DFT results

tetragonal Ni6AgAl [P4/mmm]; DFT-r2SCAN; bulk elastic modulus 188 GPa
tetragonal SrCu2F8 [I-4]; DFT-r2SCAN; bulk elastic modulus 36 GPa
Dy2Rh3Si5 [C2/c]; DFT-r2SCAN; bulk elastic modulus 160 GPa
orthorhombic La2IrCuGe4 [Amm2]; DFT-r2SCAN; bulk elastic modulus 99 GPa